When the reaction SiMe2(NMe2)2 → SiMe2(NMe2)* + NMe2* (SiMe2(NMe2)2 = bis(dimethylamino)dimethylsilane) on W native oxide, modeled as a-WO3 with 4.1 OH/nm² (1.46 nm² surface unit cell, gas-phase pressure of 10 Pa) is calculated with transition-state theory on r²SCAN+rVV10 (remark: this method missed its lab check on sticking probabilities; one patch of a glass that a learned potential made; the product can fall back, so it assumes a further step that takes 1 s; with estimated vibrations), the log10 of the site-normalized net reaction rate in s⁻¹ at 150 °C, with competing channels neglected is 1.6, the log10 of the site-normalized net reaction rate in s⁻¹ at 250 °C, with competing channels neglected is -1.5, the log10 of the site-normalized net reaction rate in s⁻¹ at 350 °C, with competing channels neglected is -3.9 and the log10 of the site-normalized net reaction rate in s⁻¹ at 450 °C, with competing channels neglected is -5.7. We ran DFT-r2SCAN on a vacancy of Sn in α-SnO (space group P4/nmm) (charge -2, atom: O with 3 Sn at 2.09 to 2.12 Å, 2.5 Å from the defect) and found that its QTAIM atomic charge of O in the ground state is -1.28 e and its defect-induced change in the Bader charge on oxygen is 0.04 e. When H(i) diffusion in cubic molybdenum (space group No. 229) (tunneling neglected, 1 bar H2, assuming a dilute solution and no compound formation) is calculated with r²SCAN+rVV10 + harmonic transition-state theory on rescaled r²SCAN geometries and vibrations (remark: the same calculation in r2SCAN missed its lab check on activation energies), the log10 permeability in atoms/(m·s) at 100 °C is 8.4, the log10 permeability in atoms/(m·s) at 400 °C is 13.2 and the log10 permeability in atoms/(m·s) at 800 °C is 15.4. When the loss of CO from HfF4(CO) to give HfF4 in the gas phase is calculated with ωB97M-V//ωB97X-D3(BJ) (remark: not checked against measurements), the 0 K bond dissociation energy is 0.30 eV. We ran HSE06 ΔSCF on r²SCAN+rVV10 geometries on a surface Si atom (bonded to 3 Si, and to Al of the adsorbate; level with the adsorbate-free surface's top heavy atom) beside the adsorbed product of the step Si-H* + AlMe3 → Si-AlMe2* + CH4 on (2×1)-reconstructed Si(100) surface with each dimer atom capped by one H (surface coverage 0.85 nm⁻²) (remark: its lab check passed, but had no case like this; the product may have lower forms) and found that its Si 2p3/2 core-level binding energy (CLBE, from the surface's pre-adsorption vacuum level, aligned to one measured peak) is 103.72 eV and its Si 2p3/2 binding energy shift relative to the substrate peak is -0.19 eV. We ran harmonic transition-state theory on rev-vdW-DF2 on the reaction SiHOCH(CH2N(CH3)2)(CH3)* → SiOCH(CH2N(CH3)2)(CH3)* + H* on Ni/Si-terminated NiSi(010) (axes b < a < c) (remark: this method missed its lab check on barriers; the surface itself rearranges; the barrier may be too low, as DFT didn't follow the whole path) and found that its lg(k_fwd/s⁻¹) at 200 °C is 6.9, its lg(k_fwd/s⁻¹) at 300 °C is 8.1, its lg(k_fwd/s⁻¹) at 400 °C is 8.9 and its log10(k_rev/s⁻¹) at 300 °C, per site at unit coverages is 5.3. When wurtzite Al0.67Sc0.33N with Si on 6.25% of the cation sites and compensating vacancies on 2.08% of the cation sites (stress-free, one quasi-random Al28Sc16Si3N48 cell, single domain) is calculated with DFT-HSE06 (remark: not checked against measurements), the stiffness matrix element C11 is 306 GPa, the stiffness matrix element C12 is 142 GPa, the stiffness matrix element C13 is 124 GPa, the stiffness matrix element C33 is 204 GPa and the stiffness matrix element C44 is 95 GPa. We ran r²SCAN+rVV10//rev-vdW-DF2 on Ru(CF3C(O)CC(CF3)O)(hfac)(CO)2 adsorbed on Ru(0001) (hfac: hexafluoroacetylacetonate) (remark: the same calculation in rev-vdW-DF2 missed its lab check) and found that its formation energy (reference states: Ru(s), CH4(g), H2O(g), HF(g), H2(g)) is 20.32 eV. When an O atom (bonded to 2 In, 1 Ga and 1 Zn at 1.93 to 2.32 Å) in amorphous In-Ga-Zn-O (In:Ga:Zn = 1:2:1) (undefected host, quenched structure no. 3) is calculated with LAK on r²SCAN geometries (remark: such values missed their lab check; a learned potential made the glass), the ¹⁷O quadrupolar coupling constant C_Q is 2.85 MHz. We ran r²SCAN+rVV10//rev-vdW-DF2 on SiF-covered Si-terminated PtSi(011) (cell axes b < a < c) (1.58 nm² of surface per periodic cell) (remark: not checked against measurements; lies above a mixture of thinner and denser layers in rev-vdW-DF2) and found that its average formation energy ΔE_form per adsorbed species at 5.1 adsorbates/nm², with gaseous HF, SiH4 and H2 as references is -1.59 eV. We ran RPBE on r²SCAN+rVV10 geometries on single Au atom on free-standing monolayer 1H-MoTe2 with a single Mo vacancy (remark: not checked against measurements; a trap on the path costs more to leave; leaving the opening costs more) and found that its barrier to cross the sheet from its landing position is 0.58 eV. We ran DFT-r2SCAN on interstitial H in amorphous In-Zn oxide (In:Zn = 1:2) (charge -1, as a hydroxyl whose O is bonded to Zn at 2.00 Å, Zn at 2.03 Å, Zn at 2.13 Å, with the next O 2.68 Å from H) (remark: a learned potential made the glass; this method's wavenumbers just missed their lab check) and found that its harmonic O–H bond-stretching wavenumber is 3623 cm^-1, its d_O-H is 0.970 Å and its net charge on H by Bader partitioning is 0.54 e. We ran rev-vdW-DF2 on an adlayer of Cp on Co(0001) (1.33 nm² cell) and found that its Φ(θ = 0.8 nm⁻²) is 4.55 eV, its average net Bader charge on each adsorbate at 0.8 nm^-2 is -0.44 e, its Φ(θ = 1.5 nm⁻²) is 4.07 eV, its average net Bader charge on each adsorbate at 1.5 nm^-2 is -0.51 e, its Φ(θ = 2.3 nm⁻²) is 3.71 eV and its average net Bader charge on each adsorbate at 2.3 nm^-2 is -0.56 e. We ran r²SCAN+rVV10 on the Mo_n cluster (n = 3) on silylated α-cristobalite SiO2(101) (OSiMe3 coverage 2.4 nm⁻², OH coverage 2.4 nm⁻²) (no reaction with the surface) (remark: this method missed its lab check; may include a change of the surface itself; an atom lies within the surface; rests on an intact structure that is metastable against reacting with the surface; the flat form isn't level) and found that its energy of the heaped or upright form less the flat-lying form is -0.54 eV. We ran r²SCAN+rVV10 on an unsupported (010) nanosheet comprising 6 cationic layers of m-Hf0.5Zr0.5O2 (P21/c) (layer-by-layer Hf/Zr alternation, 1 O-to-NH substitution(s) per surface in a 27 Å² cell) (remark: not checked against measurements; sensitive to the arrangement of H; the k-mesh can miss a band edge) and found that its two-surface average ionization energy (IE) is 6.45 eV, its electron affinity referenced to the mean vacuum level of the two surfaces is 2.98 eV and its theoretical band gap E_g (counting any surface states) is 3.47 eV. When Hf(NMe2)4 adsorbed on bare GaN(10-10) (coverage 0.55 per nm², intact) is calculated with HSE06-D3//r²SCAN+rVV10 (remark: not checked against measurements), the adsorption energy, negative when adsorption is favourable is -4.99 eV.